Calculated properties

amorphous In-Zn-O with In:Zn = 5:1, In atom (bonded to 5 O; to 6 O without the defect; 2.50 Å from the defect) at an O vacancy with one H 4.1 Å away (charge +1; as H on metal; the missing O was bonded to 4 In; the metals nearest to the vacant site are In at 2.2 Å, In at 2.3 Å, In at 2.5 Å, In at 2.7 Å and Zn at 2.9 Å)
functional: LAK on r2SCAN geometries
remark: such values missed their lab check, which had only other elements; a learned potential made the glass; the sign means little, as η is near 1
QCC C_Q for In-115: -232 MHz